Calculated properties

cubic InP [F-43m, #216], phosphorus antisite on the indium site adjacent to phosphorus-site nitrogen, lowest-energy configuration for each charge state by r2SCAN meta-GGA => algebraically smallest eigenvalue of P_ij, the elastic dipole tensor, in the 0 charge state (positive if the crystal expands) -17.9 eV, intermediate eigenvalue of the elastic dipole tensor in charge state 0 (positive for lattice expansion) -17.9 eV, largest principal value of the elastic dipole tensor in charge state 0 (positive for lattice expansion) 0.7 eV
beta-Ga2O3 [C2/m, #12], hydrogen interstitial adjacent to gallium-site calcium, lowest-energy configuration for each charge state by HSEsol (remark: the supercell may bias an open shell's anisotropy; not checked against measurements) => lowest of the three principal elastic dipole components, charge +1, Fermi level pinned to the VBM (positive = lattice dilation) 6.1 eV, middle eigenvalue of the elastic dipole tensor, charge state +1, E_F at the valence band maximum (positive for lattice expansion) 15.1 eV, highest elastic dipole principal value for the defect with charge +1, Fermi level at the top of the valence band (expansion positive) 17.1 eV
2H-AlN, nitrogen-site sulfur adjacent to aluminum-site lithium, lowest-energy configuration for each charge state by HSE06 hybrid DFT (remark: not checked against measurements) => algebraically smallest eigenvalue of P_ij, the elastic dipole tensor, in the 0 charge state (positive if the crystal expands) 12.8 eV, intermediate eigenvalue of the elastic dipole tensor in charge state 0 (positive for lattice expansion) 19.5 eV, largest principal value of the elastic dipole tensor in charge state 0 (positive for lattice expansion) 19.6 eV
monoclinic ZrO2 [P21/c], N on O's site next to Sr on Zr's site, in its lowest form at each charge by DD-r2SCAN (remark: not checked against measurements) => lowest of the three principal elastic dipole components, charge +3, Fermi level pinned to the VBM (positive = lattice dilation) 10.5 eV, middle eigenvalue of the elastic dipole tensor, charge state +3, E_F at the valence band maximum (positive for lattice expansion) 20.5 eV, highest elastic dipole principal value for the defect with charge +3, Fermi level at the top of the valence band (expansion positive) 24.1 eV
low quartz (SiO2), silicon-site magnesium adjacent to silicon-site aluminum, lowest-energy configuration for each charge state by DD-r2SCAN (remark: depends on the cell's size; not checked against measurements) => lowest of the three principal elastic dipole components, charge -1, Fermi level pinned to the VBM (positive = lattice dilation) -10.9 eV, middle eigenvalue of the elastic dipole tensor, charge state -1, E_F at the valence band maximum (positive for lattice expansion) 11.7 eV, highest elastic dipole principal value for the defect with charge -1, Fermi level at the top of the valence band (expansion positive) 17.5 eV
HfZrO4 [Pc, #7], zirconium-site yttrium adjacent to oxygen-site nitrogen, chemically ordered alloy, most stable configuration at every charge state by DD-r2SCAN (remark: the supercell may bias an open shell's anisotropy; not checked against measurements) => lowest of the three principal elastic dipole components, charge +1, Fermi level pinned to the VBM (positive = lattice dilation) 8.2 eV, middle eigenvalue of the elastic dipole tensor, charge state +1, E_F at the valence band maximum (positive for lattice expansion) 15.6 eV, highest elastic dipole principal value for the defect with charge +1, Fermi level at the top of the valence band (expansion positive) 24.3 eV
bixbyite In2O3, vacancy on the oxygen sublattice adjacent to indium-site gallium, lowest-energy configuration for each charge state by r2SCAN meta-GGA (remark: not checked against measurements) => lowest of the three principal elastic dipole components, charge +2, Fermi level pinned to the VBM (positive = lattice dilation) -7.3 eV, middle eigenvalue of the elastic dipole tensor, charge state +2, E_F at the valence band maximum (positive for lattice expansion) -4.5 eV, highest elastic dipole principal value for the defect with charge +2, Fermi level at the top of the valence band (expansion positive) -3.3 eV
3C-SiC [F-43m, #216], palladium interstitial, in the lowest-energy configuration along its migration path by DFT (PBEsol) (remark: not checked against measurements) => lowest of the three principal elastic dipole components, charge +1, Fermi level pinned to the VBM (positive = lattice dilation) 19.4 eV, middle eigenvalue of the elastic dipole tensor, charge state +1, E_F at the valence band maximum (positive for lattice expansion) 22.8 eV, highest elastic dipole principal value for the defect with charge +1, Fermi level at the top of the valence band (expansion positive) 34.1 eV
monoclinic HfO2, hafnium-site scandium adjacent to oxygen-site sulfur, lowest-energy configuration for each charge state by HSE06 hybrid DFT (remark: not checked against measurements) => lowest of the three principal elastic dipole components, charge +3, Fermi level pinned to the VBM (positive = lattice dilation) 4.9 eV, middle eigenvalue of the elastic dipole tensor, charge state +3, E_F at the valence band maximum (positive for lattice expansion) 9.6 eV, highest elastic dipole principal value for the defect with charge +3, Fermi level at the top of the valence band (expansion positive) 19.7 eV
cubic C [Fd-3m, #227], substitutional sulfur dopant adjacent to a substitutional beryllium dopant, lowest-energy configuration for each charge state by DD-r2SCAN => lowest of the three principal elastic dipole components, charge -1, Fermi level pinned to the VBM (positive = lattice dilation) 22.6 eV, middle eigenvalue of the elastic dipole tensor, charge state -1, E_F at the valence band maximum (positive for lattice expansion) 28.1 eV, highest elastic dipole principal value for the defect with charge -1, Fermi level at the top of the valence band (expansion positive) 47.5 eV
zinc-blende AlAs, aluminum-site silicon adjacent to aluminum-site beryllium, lowest-energy configuration for each charge state by DD-r2SCAN (remark: not checked against measurements) => algebraically smallest eigenvalue of P_ij, the elastic dipole tensor, in the 0 charge state (positive if the crystal expands) -7.6 eV, intermediate eigenvalue of the elastic dipole tensor in charge state 0 (positive for lattice expansion) -7.6 eV, largest principal value of the elastic dipole tensor in charge state 0 (positive for lattice expansion) -7.4 eV
A-La2O3, vacancy on the lanthanum sublattice adjacent to lanthanum-site beryllium, in the lowest-energy configuration along its migration path by HSE06 hybrid DFT (remark: the pair may not be bound; a rival form or path lies close; not checked against measurements) => lowest of the three principal elastic dipole components, charge -4, Fermi level pinned to the VBM (positive = lattice dilation) -3.8 eV, middle eigenvalue of the elastic dipole tensor, charge state -4, E_F at the valence band maximum (positive for lattice expansion) 4.9 eV, highest elastic dipole principal value for the defect with charge -4, Fermi level at the top of the valence band (expansion positive) 8.7 eV